DFT results

Mn2As (P4/nmm), (001) surface, ending in Mn over As; DFT-r2SCAN; displacement of surface manganese atoms away from the middle of the slab: -0.17 Å
LiTaO2 (P63/mmc), (10-12) surface, ending in O over Ta, from the bulk band edges; DFT-HSE06; ionization potential: 4.7 eV
2H-tungsten disulfide (P6₃/mmc, no. 194), Zn_W center; r2SCAN+rVV10 with HSE06 band edges (remark: further charges may be stable); charge-state transition level (0/-) referenced to the VBM: 0.32 eV; charge-state transition level (0/-) under the CBM: 1.26 eV; charge-state transition level (-/2-) referenced to the VBM: 1.06 eV; charge-state transition level (-/2-) under the CBM: 0.51 eV
SrY₂Si₃O₁₀ (P1̄, no. 2), Mg_Y center, 2i site at (0.34, 0.24, 0.69); r2SCAN with HSE06 band edges (remark: further charges may be stable); unpaired electron number in the q = 0 state: 1; unpaired electron number in the q = -1 state: 0.00
Pt₂HfSi(001) slab (Cmcm, no. 63), Pt termination above Pt and, on the other side, HfSi termination above Pt; DFT-r2SCAN; surface energy averaged over both terminations: 2.28 J m-2; average tensile surface stress (τ_11 + τ_22)/2: 1.4 N/m
Zn₂MoO₄(TeO₃) (P2₁, no. 4), Mo_Te center; DD-RSH-CAM; charge-state transition level (2+/+) referenced to the VBM: 3.08 eV; charge-state transition level (2+/+) under the CBM: 3.09 eV; charge-state transition level (+/0) referenced to the VBM: 4.05 eV; charge-state transition level (+/0) under the CBM: 2.12 eV; charge-state transition level (0/-) referenced to the VBM: 4.91 eV; charge-state transition level (0/-) under the CBM: 1.26 eV
HTeO₃ (Pna2₁, no. 33), N_O center, Wyckoff position 4a (0.23, 0.0, 0.68); r2SCAN+rVV10 with HSE06 band edges; unpaired electron number in the q = +1 state: 0.00; unpaired electron number in the q = 0 state: 1; unpaired electron number in the q = -1 state: 0.00
RbZn₄(BO₃)₃ (P2/c, no. 13), F_O center, 4g position, fractional coordinates 0.04, 0.25, 0.89, growth environment where the defect forms most readily; r2SCAN with HSE06 band edges (remark: further charges may be stable); formation energy ΔE_f with the Fermi level at the center of the bandgap: 0.44 eV
MgZn2(AsO4)2 (P21/c), Mo on As's site; r2SCAN with HSE06 band edges; charge-state transition level (+/0) referenced to the VBM: 3.97 eV; charge-state transition level (+/0) under the CBM: 0.92 eV; charge-state transition level (0/-) referenced to the VBM: 4.26 eV; charge-state transition level (0/-) under the CBM: 0.63 eV
CdBe₂Se₃ (Fdd2, no. 43), Beᵢ center; DD-RSH-CAM; charge-state transition level (2+/+) referenced to the VBM: 2.77 eV; charge-state transition level (2+/+) under the CBM: 1.07 eV; charge-state transition level (+/0) referenced to the VBM: 2.78 eV; charge-state transition level (+/0) under the CBM: 1.07 eV; charge-state transition level (0/-) referenced to the VBM: 2.95 eV; charge-state transition level (0/-) under the CBM: 0.89 eV
cubic aluminum phosphide, Tm_Al center, under the most favorable growth conditions for the defect; r2SCAN with HSE06 band edges (remark: further charges may be stable); E_f(q = 0, E_F = E_VBM): 2.10 eV; E_f(q = -1, E_F = E_VBM): 4.98 eV
Suzuki phase Na₆CdCl₈, V_Cl center, Wyckoff 24e, x = 0.24, y = 0, z = 0; DFT-HSE06 (remark: further charges may be stable); charge-state transition level (+/-) referenced to the VBM: 4.14 eV; charge-state transition level (+/-) under the CBM: 1.46 eV
Co₂Ta₉S₆(101̄1) slab (P6̄2m, no. 189), Co termination above TaS; DFT-r2SCAN; workfunction: 4.0 eV
beta-gallium oxide, Sn_Ga–Zn_Ga; DFT-HSE06 (remark: shallow levels aren't counted); q_max (most positive stable charge): 2 e; most negative stable charge state: 0 e
ZrTiN2 (P4/mmm), (001) surface, ending in TiN over ZrN; DFT-r2SCAN; workfunction: 3.0 eV
wurtzite gallium arsenide(213̄0) slab, GaAs termination above GaAs; DFT-r2SCAN; displacement of surface gallium atoms away from the middle of the slab: -0.53 Å; displacement of surface arsenic atoms away from the middle of the slab: 0.19 Å
Ni₄PdCu₃ (P2/c, no. 13); DFT-r2SCAN; volume: 11 Å^3/atom
Li2C6H4O8S2·2H2O (P-1), N on O's site, site 2i at 0.11 0.86 0.65; r2SCAN+rVV10 with HSE06 band edges (remark: further charges may be stable); unpaired electron number in the q = 0 state: 1; unpaired electron number in the q = -1 state: 0.00
BaNi₂Ge₂(100) slab (Pnma, no. 62), 2 Ge termination above BaNi₂; DFT-r2SCAN; workfunction: 4.1 eV
Sn₀.₈₇₉Si₀.₁₂₁Se₂ (P3̄m1, no. 164), configurationally random alloy; DFT-HSE06; calculated band gap with SOC: 1.13 eV; calculated min. direct E_g (sampled k-points): 2.07 eV; calculated bandgap bowing coefficient b: 0.69 eV; band gap bowing with SOC: 0.49 eV
La2CuAl7 (P4mm), (112) surface, ending in CuAl over La2Al4 and, on the other side, ending in Al over Al and La2Al4; DFT-r2SCAN; surface energy averaged over both terminations: 1.04 J m-2; average tensile surface stress (τ_11 + τ_22)/2: 1.3 N/m
Mg₂CdO₃ (P3̄m1, no. 164), Al_Mg center, under the most favorable growth conditions for the defect; r2SCAN with HSE06 band edges (remark: further charges may be stable); formation energy ΔE_f with the Fermi level at the center of the bandgap: -0.40 eV
monoclinic hafnium oxide, Ca_Hf–S_O; DFT-HSE06; charge-state transition level (2+/0) referenced to the VBM: 1.95 eV; charge-state transition level (2+/0) under the CBM: 3.74 eV; charge-state transition level (0/2-) referenced to the VBM: 2.72 eV; charge-state transition level (0/2-) under the CBM: 2.97 eV
Cu₂Cd₀.₂₅Co₀.₇₅SnS₄ (I4̄2m, no. 121), configurationally random alloy; DFT-r2SCAN; site-averaged size of the atomic-sphere spin moment on cobalt: 2.25 Bohr magnetons